Compound	Symmetry	Theory	Result
Pt2Si	I4/mmm	r²SCAN	root-mean-square Fermi velocity 11.57 10⁵ m/s; plasma frequency along a 6.20 eV; plasma frequency along b 6.20 eV; plasma frequency along c 9.18 eV
Ti4Rh3	I4/mmm	r²SCAN	root-mean-square Fermi velocity 3.13 10⁵ m/s; plasma frequency along a 4.69 eV; plasma frequency along b 4.69 eV; plasma frequency along c 2.42 eV
wilkmanite (trinickel tetraselenide)	-	r²SCAN	root-mean-square Fermi velocity 4.18 10⁵ m/s; plasma frequency along a 3.48 eV; plasma frequency along b 3.18 eV; plasma frequency along c 3.23 eV
BaCuP	P63/mmc	r²SCAN	root-mean-square Fermi velocity 4.14 10⁵ m/s; plasma frequency along a 1.60 eV; plasma frequency along b 1.60 eV; plasma frequency along c 1.00 eV
LaAg8Al4	I4/mmm	r²SCAN	root-mean-square Fermi velocity 6.28 10⁵ m/s; plasma frequency along a 4.38 eV; plasma frequency along b 4.38 eV; plasma frequency along c 4.80 eV
Ba5GeBr5	C2/m	r²SCAN	root-mean-square Fermi velocity 4.22 10⁵ m/s; plasma frequency along a 1.80 eV; plasma frequency along b 2.20 eV; plasma frequency along c 1.82 eV
MoOs3	P63/mmc	r²SCAN	root-mean-square Fermi velocity 5.39 10⁵ m/s; plasma frequency along a 5.25 eV; plasma frequency along b 5.25 eV; plasma frequency along c 8.27 eV
SrPtSn3	I4mm	r²SCAN	root-mean-square Fermi velocity 7.21 10⁵ m/s; plasma frequency along a 4.37 eV; plasma frequency along b 4.37 eV; plasma frequency along c 3.83 eV
YPt2In	P63/mmc	r²SCAN	root-mean-square Fermi velocity 5.57 10⁵ m/s; plasma frequency along a 5.05 eV; plasma frequency along b 5.05 eV; plasma frequency along c 4.29 eV
Sr5Ge3	I4/mcm	r²SCAN	root-mean-square Fermi velocity 2.49 10⁵ m/s; plasma frequency along a 1.36 eV; plasma frequency along b 1.36 eV; plasma frequency along c 0.61 eV
Hf4TiN4	I4/m	r²SCAN	root-mean-square Fermi velocity 3.93 10⁵ m/s; plasma frequency along a 3.97 eV; plasma frequency along b 3.97 eV; plasma frequency along c 2.80 eV
CoBe2	I4/mmm	r²SCAN	root-mean-square Fermi velocity 5.83 10⁵ m/s
CuZnGa4	I4/mcm	r²SCAN	root-mean-square Fermi velocity 10.80 10⁵ m/s; plasma frequency along a 6.26 eV; plasma frequency along b 6.26 eV; plasma frequency along c 7.62 eV
Ca5Al2Bi6	Pbam	r²SCAN	root-mean-square Fermi velocity 4.23 10⁵ m/s; plasma frequency along a 2.05 eV; plasma frequency along b 0.83 eV; plasma frequency along c 1.81 eV
rock-salt hafnium monocarbide	-	r²SCAN	root-mean-square Fermi velocity 7.52 10⁵ m/s; plasma frequency along a 3.70 eV; plasma frequency along b 3.70 eV; plasma frequency along c 3.70 eV
Zr4In2N	I41/amd	r²SCAN	root-mean-square Fermi velocity 2.57 10⁵ m/s; plasma frequency along a 1.81 eV; plasma frequency along b 1.81 eV; plasma frequency along c 2.08 eV